{"compound": "CdFeO3", "space_group": "Pnma", "method": "r2SCAN+U", "largest atomic magnetic moment [Bohr magnetons]": 3.52, "net magnetization [T]": 0.88, "absolute spin polarisation at the Fermi level [%]": 100, "energy advantage of parallel spin alignment over the best alternative arrangement [meV per magnetic atom]": 15}
{"compound": "Ni2FeS4", "space_group": "Fd-3m, #227", "method": "DFT-r2SCAN", "largest atomic magnetic moment [Bohr magnetons]": 3.18, "net magnetization [T]": 0.19, "absolute spin polarisation at the Fermi level [%]": 58}
{"compound": "MnTh2GeO3", "space_group": "P4/nmm, #129", "method": "DFT-r2SCAN", "largest atomic magnetic moment [Bohr magnetons]": 3.72, "net magnetization [T]": 0.00, "absolute spin polarisation at the Fermi level [%]": 0.0, "energy advantage of parallel spin alignment over the best alternative arrangement [meV per magnetic atom]": -294.1}
{"compound": "Co3Pt", "space_group": "R-3m", "method": "DFT-r2SCAN", "largest atomic magnetic moment [Bohr magnetons]": 2.06, "net magnetization [T]": 1.47, "absolute spin polarisation at the Fermi level [%]": 58, "energy advantage of parallel spin alignment over the best alternative arrangement [meV per magnetic atom]": 101, "experimental value": "Co3Pt (phase not stated): saturation magnetisation = 1.382 T"}
{"compound": "GdTaVO6", "space_group": "P21", "method": "DFT-r2SCAN", "largest atomic magnetic moment [Bohr magnetons]": 6.86, "net magnetization [T]": 0.00, "energy advantage of parallel spin alignment over the best alternative arrangement [meV per magnetic atom]": -3}
{"compound": "Na2AcCmPo4", "space_group": "P2/m, #10", "method": "DFT-r2SCAN", "largest atomic magnetic moment [Bohr magnetons]": 6.90, "net magnetization [T]": 0.00, "energy advantage of parallel spin alignment over the best alternative arrangement [meV per magnetic atom]": -2}
{"compound": "MnFe4Ru7Ga4", "space_group": "P-43m", "method": "DFT-r2SCAN", "largest atomic magnetic moment [Bohr magnetons]": 3.73, "net magnetization [T]": 0.61, "absolute spin polarisation at the Fermi level [%]": 72, "energy advantage of parallel spin alignment over the best alternative arrangement [meV per magnetic atom]": -57}
{"compound": "K2HfIrO6", "space_group": "Fm-3m, #225", "method": "DFT-r2SCAN", "largest atomic magnetic moment [Bohr magnetons]": 0.96, "net magnetization [T]": 0.00, "absolute spin polarisation at the Fermi level [%]": 0.0, "energy advantage of parallel spin alignment over the best alternative arrangement [meV per magnetic atom]": -144}
{"compound": "U3Os3Sb4", "space_group": "I-42d, #122", "method": "r2SCAN+rVV10", "largest atomic magnetic moment [Bohr magnetons]": 2.01, "net magnetization [T]": 0.13, "absolute spin polarisation at the Fermi level [%]": 1, "energy advantage of parallel spin alignment over the best alternative arrangement [meV per magnetic atom]": -51}
{"compound": "MnRhTe", "space_group": "F-43m, #216", "method": "DFT-r2SCAN", "largest atomic magnetic moment [Bohr magnetons]": 4.06, "net magnetization [T]": 0.83, "absolute spin polarisation at the Fermi level [%]": 65, "energy advantage of parallel spin alignment over the best alternative arrangement [meV per magnetic atom]": 22}
{"compound": "Ti3Fe9Ge4", "space_group": "Pm-3m, #221", "method": "DFT-r2SCAN", "largest atomic magnetic moment [Bohr magnetons]": 2.54, "net magnetization [T]": 0.12, "absolute spin polarisation at the Fermi level [%]": 2, "energy advantage of parallel spin alignment over the best alternative arrangement [meV per magnetic atom]": -40}
{"compound": "TiMn2Ge2", "space_group": "I4/mmm, #139", "method": "DFT-r2SCAN", "largest atomic magnetic moment [Bohr magnetons]": 2.72, "net magnetization [T]": 0.76, "absolute spin polarisation at the Fermi level [%]": 13, "energy advantage of parallel spin alignment over the best alternative arrangement [meV per magnetic atom]": 43.6}
{"compound": "Hf2Au2Sn", "space_group": "P42/mnm", "method": "DFT-r2SCAN", "largest atomic magnetic moment [Bohr magnetons]": 0.19, "net magnetization [T]": 0.06, "absolute spin polarisation at the Fermi level [%]": 10, "energy advantage of parallel spin alignment over the best alternative arrangement [meV per magnetic atom]": 8}
{"compound": "Ag5(HF2)2F8", "space_group": "C2/m, #12", "method": "DFT-r2SCAN", "remark": "the magnetic order is undecided", "largest atomic magnetic moment [Bohr magnetons]": 0.53}
{"compound": "LiMg24Zr4", "space_group": "I-43m, #217", "method": "DFT-r2SCAN", "largest atomic magnetic moment [Bohr magnetons]": 0.73, "net magnetization [T]": 0.00, "absolute spin polarisation at the Fermi level [%]": 0.0, "energy advantage of parallel spin alignment over the best alternative arrangement [meV per magnetic atom]": -31}
{"compound": "V2SiO5", "space_group": "Fddd", "method": "r2SCAN+U", "largest atomic magnetic moment [Bohr magnetons]": 1.48, "net magnetization [T]": 0.00, "energy advantage of parallel spin alignment over the best alternative arrangement [meV per magnetic atom]": -101.4}
{"compound": "Mn4Mo3O13", "space_group": "I-42m, #121", "method": "DFT-PBE", "largest atomic magnetic moment [Bohr magnetons]": 3.75, "net magnetization [T]": 0.00, "energy advantage of parallel spin alignment over the best alternative arrangement [meV per magnetic atom]": -92}
{"compound": "Ca2CrCl6", "space_group": "P-1", "method": "r2SCAN+rVV10", "largest atomic magnetic moment [Bohr magnetons]": 3.42, "net magnetization [T]": 0.00, "energy advantage of parallel spin alignment over the best alternative arrangement [meV per magnetic atom]": -5}
{"compound": "EuIrBi", "space_group": "Pnma, #62", "method": "DFT-PBE", "largest atomic magnetic moment [Bohr magnetons]": 6.65, "net magnetization [T]": 0.00, "absolute spin polarisation at the Fermi level [%]": 0.0, "energy advantage of parallel spin alignment over the best alternative arrangement [meV per magnetic atom]": -1}
{"compound": "GdBS3", "space_group": "P-1, #2", "method": "DFT-r2SCAN", "largest atomic magnetic moment [Bohr magnetons]": 6.99, "net magnetization [T]": 0.77, "energy advantage of parallel spin alignment over the best alternative arrangement [meV per magnetic atom]": 1}
{"compound": "WHBr2", "space_group": "Cmcm", "method": "r2SCAN+U+rVV10", "largest atomic magnetic moment [Bohr magnetons]": 1.04, "net magnetization [T]": 0.00, "energy advantage of parallel spin alignment over the best alternative arrangement [meV per magnetic atom]": -514.8}
{"compound": "VCo3Ni", "space_group": "Cm, #8", "method": "DFT-r2SCAN", "largest atomic magnetic moment [Bohr magnetons]": 1.79, "net magnetization [T]": 0.96, "absolute spin polarisation at the Fermi level [%]": 38}
{"compound": "FeO2", "space_group": "P-31m", "method": "DFT-r2SCAN", "largest atomic magnetic moment [Bohr magnetons]": 3.78, "net magnetization [T]": 0.00, "absolute spin polarisation at the Fermi level [%]": 87, "energy advantage of parallel spin alignment over the best alternative arrangement [meV per magnetic atom]": -54}
{"compound": "LiMnSb", "space_group": "F-43m", "method": "DFT-r2SCAN", "largest atomic magnetic moment [Bohr magnetons]": 4.31, "net magnetization [T]": 0.00, "energy advantage of parallel spin alignment over the best alternative arrangement [meV per magnetic atom]": -124}